Relaxed structures from a DFT study of the gas-phase protolysis MoI4 + CH3CH(CH3)OH → Mo(CH3CH(CH3)O)I3 + HI

They can include metastable forms and fragments. Learned potentials proposed many of the starting structures.

A free molecule (3 C, 7 H, 3 I, 1 Mo and 1 O atoms, triplet), relaxed in ωB97X-D3(BJ):
15
pbc="F F F"
Mo -2.044 -0.6 0.202
C 1.197 -0.913 -0.385
H 0.604 -0.833 -1.312
H 1.03 -1.906 0.057
H 2.26 -0.829 -0.657
C 0.819 0.19 0.593
H 1.411 0.087 1.517
C 0.983 1.59 0.023
H 0.668 2.346 0.757
H 0.374 1.706 -0.887
H 2.038 1.77 -0.236
O -0.552 0.029 1.026
I -2.449 0.376 -2.134
I -2.209 -3.149 -0.046
I -4.13 0.137 1.482

A free molecule (3 C, 7 H, 3 I, 1 Mo and 1 O atoms, singlet), relaxed in ωB97X-D3(BJ):
15
pbc="F F F"
Mo 1.378 -0.566 -1.545
C -0.274 -0.368 1.816
H 0.632 -0.463 2.433
H -1.117 -0.1 2.471
H -0.489 -1.343 1.351
C -0.086 0.698 0.749
H 0.154 1.666 1.22
C -1.286 0.856 -0.172
H -1.529 -0.102 -0.663
H -1.091 1.611 -0.948
H -2.168 1.171 0.406
O 1.096 0.372 -0.021
I 0.681 0.579 -3.729
I 3.849 -1.144 -1.818
I 0.249 -2.866 -1.549

The reactants' complex (3 C, 8 H, 4 I, 1 Mo and 1 O atoms, triplet), relaxed in ωB97X-D3(BJ):
17
pbc="F F F"
Mo 0.071 2.465 0.735
I 2.557 2.048 0.269
I -0.956 2.007 3.06
I -1.426 2.611 -1.34
I 0.297 5.007 1.076
C -1.198 -1.337 -0.951
H -1.009 -2.001 -1.809
H -1.64 -1.947 -0.145
H -1.922 -0.568 -1.253
C 0.102 -0.699 -0.491
H 0.513 -0.06 -1.286
C 1.15 -1.7 -0.032
H 2.057 -1.181 0.307
H 1.417 -2.375 -0.86
H 0.763 -2.317 0.797
O -0.172 0.238 0.585
H -0.605 -0.19 1.337
